When γ-titanium aluminide (P4/mmm, tetragonal) (pressurized to 9 GPa) is calculated with PBEsol (remark: without LO-TO splitting), the highest phonon wavenumber at q = 0 (without LO–TO splitting) is 352 cm-1.